First-principles data

Compound & Space group & Functional & Remark & Energy of formation [eV/atom] & lab value \\
\hline
hexagonal Sr$_{2}$ZnCuAs$_{2}$ & #187 & BLYP & - & -0.79 & - \\
SrP & C2/m & SOGGA & - & -0.81 & - \\
tetragonal Na$_{2}$RbPS$_{4}$ & #121 & r2SCAN+SOC & - & -1.12 & - \\
orthorhombic InCu & #51 & DFT-r2SCAN & - & 0.09 & - \\
triclinic Sr$_{4}$HfGe$_{3}$O$_{12}$ & #2 & DFT-r2SCAN & - & -2.76 & - \\
tetragonal copper gallium diselenide (CuGaSe$_{2}$) & #121 & DFT-PBEsol & - & -0.33 & CuGaSe2 (I-42d): formation enthalpy -316.6 kJ/mol \\
tetragonal MoSiSb & #107 & RPA@r2SCAN & - & 0.06 & - \\
rhombohedral Fe$_{5}$Al$_{2}$ & #166 & DFT-PBEsol & - & -0.21 & - \\
NaIrS2 & R3m & BLYP & - & -0.74 & - \\
rhombohedral YPdCu$_{4}$ & #160 & DFT-PBEsol & - & -0.30 & - \\
monoclinic Cd$_{6}$S$_{4}$TeSe & #8 & PET-OMAD-S (machine-learned potential) & - & -0.57 & - \\
orthorhombic NbV$_{2}$C & #63 & DFT-HSE06 & - & -0.53 & - \\
Ca2As2O7 & P-1 & r2SCAN+rVV10 & - & -2.33 & - \\
Au4 Ca1 Sr1 Y2 Zn4 & #12 & PET-MAD-S 1.6 (machine-learned potential) & - & -0.67 & - \\
hexagonal LaPt$_{4}$Zn & #187 & DFT-PBEsol & - & -0.76 & - \\
Y4Te3 & R-3m & DFT-HSE06 & - & -1.30 & - \\
monoclinic YLuGa$_{2}$Te$_{6}$ & #8 & HSE06+D3(BJ) & - & -0.96 & - \\
Er3InO & Pm-3m & DFT-r2SCAN & - & -1.84 & - \\
Al3N2P & P3m1 & DFT (LDA) & doubtful: it includes the strain energy of another functional's geometry & -1.07 & - \\
monoclinic Ac$_{2}$NTeI & #12 & mBEEF & doubtful: it includes the strain energy of another functional's geometry & -1.72 & - \\
WC-type MoN & P-6m2 & DFT-r2SCAN & - & -0.41 & MoN (phase not stated): formation enthalpy -70 kJ/mol \\
La2Rh3Pt & R-3m & MACE-MPA-0 (machine-learned potential) & - & -0.82 & - \\
tetragonal ScPdCu & #107 & optPBE-vdW & - & -0.60 & - \\
tetragonal magnesium indium sulfide (MgIn$_{2}$S$_{4}$) & #111 & PET-MAD-S 1.6 (machine-learned potential) & - & -1.03 & - \\